Simulation summary

r2SCAN meta-GGA run on Fe3Co4 (space group I4/mmm) finished: total magnetic moment per atom = 2.3 μ_B/atom
DFT-LDA run on Ti2Si(10-10) (space group P-62m), 5.9 Å thick film finished: density of states N(E) averaged over approximately E_F ± 0.2 eV = 1.679 states/eV per atom